Crystal & Case & Method & Remark & ¹⁷O QCC (C_Q) [MHz] \\
\hline
amorphous InGaZnO4 of low density (5.24 g/cm³) & O atom (bonded to 4 In; 3.41 Å from the defect) at interstitial H (charge +1; as a hydroxyl; nearest metals In at 2.6 Å, In at 2.6 Å, In at 2.9 Å, Ga at 3.1 Å and In at 3.1 Å) & HSE06 on r²SCAN geometries & such values missed their lab check; a learned potential made the glass & -2.46 \\